We ran r2SCAN+SOC on the RuRh4Al5 (1 0 1) surface (space group P4/mmm) (5.8 Å thick film) (remark: doubtful: it includes the strain energy of another functional's geometry) and found that its surface energy is 2.83 J/m².

When the (010) surface of LaY3S6 (space group P21/m) (4.0 Å film) is calculated with HSE, the surface energy is 0.49 J/m².